First-principles data

We ran DFT (LDA) on the lead tin titanium oxide Pb₂SnTiO₆ in R3m and found that its theoretical smallest direct gap is 2.584 eV.
We ran revPBE+D3(BJ) on wurtzite BeO in P63mc (+0.8% biaxial strain in the (10-10) plane) (remark: doubtful) and found that its lowest optical phonon at the zone centre (negative if imaginary) is 285.8 cm⁻¹.